Mg3MnO4 [Pmmm], +1.6% biaxial strain in the (010) plane by LDA+U → largest atomic spin magnetic moment 4.559 Bohr magnetons
CrLi2O4Rb [I-42m], spins alternating (101) planes by hybrid DFT (HSE06) → largest atomic spin magnetic moment 0.976 Bohr magnetons